DFT results

Q: What does RPBE//rev-vdW-DF2 give for the reaction AlH3(N(CH3)3)* → AlH3* + N(CH3)3* on Al-terminated γ-TiAl(110) precovered with 6.6 I per nm² (1.37 nm² cell) (remark: the layer rearranges into a higher form than its reference, and a lower one may exist; it may split as it lands; the surface itself rearranges; may include a further rebuilding of the surface; no saddle, and the path may rise further; the reactant is unbound in this method, so this means little)?
A: The top of the proposed energy profile, referenced to the adsorbed reactant is 0.55 eV.

Task: estimate the RPBE//rev-vdW-DF2 result for the surface reaction RhF6_ads → RhF5_ads + F_ads on Rh(111) with 9.9 × 10¹⁴ cm⁻² of preadsorbed O (1.01 nm² cell) (remark: the layer rearranges into a higher form than its reference, and a lower one may exist; the barrier may be too high, as the path starts above the reactants' lowest state; the search may have missed a lower arrangement of the layer; no saddle was found on the path).
Answer: top of the proposed energy profile, referenced to the adsorbed reactant 1.57 eV

Q: What does RPBE//rev-vdW-DF2 give for the reaction CH3CH(CH2)O* → CH3CHCH2* + O* on Si/Ti-terminated Ti5Si3(0001) (remark: the program warned about an electronic state; no saddle, as the path falls straight to the products; the top lies below the separated reactants or products)?
A: The top of the proposed energy profile, referenced to the adsorbed reactant is -0.09 eV.

Task: estimate the r2SCAN+rVV10//rev-vdW-DF2 result for the reaction Ir(C2H4)2(Cp)* → Ir(cyclo[CCHCHCHCH])(C2H4)2* + H* on Ir(211) precovered with 7.7 CO per nm² (1.82 nm² cell) (remark: the same calculation in rev-vdW-DF2 missed its lab check on clean surfaces' barriers; the barrier may be far too high, as the top wasn't joined to the reactant; no saddle, as the path falls straight to the products).
Answer: top of the proposed energy profile, referenced to the adsorbed reactant 1.17 eV

Task: estimate the rev-vdW-DF2 result for SiI2N(CH3)2* → SiIN(CH3)2* + I* on the Mo/Si-terminated (110) surface of tetragonal MoSi2 (remark: this method missed its lab check; an adsorbate has partly split; no saddle was found on the path).
Answer: top of the proposed energy profile, referenced to the adsorbed reactant 0.01 eV

Task: estimate the optB88-vdW//rev-vdW-DF2 result for the reaction TaCp(NH)* → Ta(Cp)* + NH* on N-terminated ε-TaN(10-11) (remark: the same calculation in rev-vdW-DF2 missed its lab check; no saddle was found on the path).
Answer: top of the proposed energy profile, referenced to the adsorbed reactant 0.46 eV

Task: estimate the rev-vdW-DF2 result for the reaction Ru(PhEt)(chd)* → Ru(PhEt)* + chd* on Ru(10-15) precovered with 11.8 H per nm² (1.69 nm² cell, PhEt: ethylbenzene, chd: 1,3-cyclohexadiene) (remark: this method missed its lab check on clean surfaces' barriers; an adsorbate's ring lies on the surface, and has nearly left its metal; the barrier may be far too high, as the top wasn't joined to the reactant; no saddle, as the path falls straight to the products).
Answer: top of the proposed energy profile, referenced to the adsorbed reactant 0.79 eV

Q: What does optB88-vdW//rev-vdW-DF2 give for the reaction TaCl5* → TaCl4* + Cl* on Al-terminated Al3Ta(110) precovered with 5.0 C2H5 per nm² (1.4 nm² cell) (remark: the same calculation in rev-vdW-DF2 missed its lab check on clean surfaces' barriers; the layer rearranges into a higher form than its reference, and a lower one may exist; no saddle was found on the path)?
A: The top of the proposed energy profile, referenced to the adsorbed reactant is 0.91 eV and the top of the proposed energy profile, with the gas-phase reactant as the zero of energy is 0.32 eV.

Q: What does rev-vdW-DF2 give for the reaction Al(C2H5)2Cl* → Al(C2H5)Cl* + C2H5* on Al/Cu-terminated η2-CuAl(001) (axes b < c < a) (remark: this method missed its lab check; no saddle was found on the path)?
A: The top of the proposed energy profile, referenced to the adsorbed reactant is 0.15 eV and the top of the proposed energy profile, with the gas-phase reactant as the zero of energy is -1.65 eV.

Task: estimate the RPBE//rev-vdW-DF2 result for Al(CH3)2Cl(ads) → Al(CH3)2(ads) + Cl(ads) on RuAl(110) with mixed Al/Ru termination (remark: it probably has a faster way to split; no saddle, as the path falls straight to the products).
Answer: top of the proposed energy profile, referenced to the adsorbed reactant 0.15 eV and top of the proposed energy profile, with the gas-phase reactant as the zero of energy -0.70 eV

Task: estimate the rev-vdW-DF2 result for the reaction Al(dmap)(CH3)2* → Al(dmap)(CH3)* + CH3* on Al-terminated NiAl(100) (dmap: 1-dimethylamino-2-propoxide) (remark: this method missed its lab check; no saddle, as the path falls straight to the products; the top lies below the separated reactants or products).
Answer: top of the proposed energy profile, referenced to the adsorbed reactant -0.02 eV and top of the proposed energy profile, with the gas-phase reactant as the zero of energy -2.26 eV

Q: What does rev-vdW-DF2 give for the reaction Ni(PF3)* → Ni* + PF3* on Ni/Si-terminated NiSi(010) (axes b < a < c) (remark: this method missed its lab check; the surface itself rearranges; no saddle, as the path falls straight to the products)?
A: The top of the proposed energy profile, referenced to the adsorbed reactant is 0.46 eV.

Q: What does optB88-vdW//rev-vdW-DF2 give for the reaction Al(CH3O)* → Al* + CH3O* on Al-terminated D023-ZrAl3(110) (remark: the same calculation in rev-vdW-DF2 missed its lab check; the barrier may be far too high, as the top wasn't joined to the reactant; no saddle, as the path falls straight to the products)?
A: The top of the proposed energy profile, referenced to the adsorbed reactant is 0.26 eV.

Q: What does rev-vdW-DF2 give for the SiI2N(CH3)2* → SiIN(CH3)2* + I* step on ZrSi2(021) with Si termination and axes c < a < b (remark: this method missed its lab check; no saddle was found on the path; the top lies below the separated reactants or products)?
A: The top of the proposed energy profile, referenced to the adsorbed reactant is -0.09 eV.

Task: estimate the optB88-vdW//rev-vdW-DF2 result for the reaction SiI3CH3* → SiI2CH3* + I* on Si-terminated HfSi(210) (axes b < c < a) (remark: the same calculation in rev-vdW-DF2 missed its lab check; an adsorbate has partly split; it probably has a faster way to split; no saddle was found on the path; the top lies below the separated reactants or products).
Answer: top of the proposed energy profile, referenced to the adsorbed reactant -0.11 eV

Q: What does optB88-vdW//rev-vdW-DF2 give for the reaction Hf(CH3)2(Cp)* → Hf(CH3)2* + (Cp)* on Hf/N-terminated HfN(100) (remark: the same calculation in rev-vdW-DF2 missed its lab check; a much lower path may exist; no saddle, and the path may rise further)?
A: The top of the proposed energy profile, referenced to the adsorbed reactant is 1.95 eV.

Q: What does r2SCAN+rVV10//rev-vdW-DF2 give for SiI3(ads) → SiI2(ads) + I(ads) on CoSi2(110) with mixed Co/Si termination (remark: the same calculation in rev-vdW-DF2 missed its lab check; no saddle, as the path falls straight to the products; the top lies below the separated reactants or products)?
A: The top of the proposed energy profile, referenced to the adsorbed reactant is -0.02 eV.